Simulation summary

## bare (110) face of molybdenum, (cyclopentadienyl)trimethoxohafnium adsorbed, cell footprint 1.12 nm²
r2SCAN+rVV10 results
minimum Hf(molecule)–Mo(surface) distance: 2.79 Å
minimum O(molecule)–Mo(surface) distance: 2.07 Å
maximum Hf-O bond elongation upon adsorption: 13 %
Q_Bader(adsorbate): -0.57 e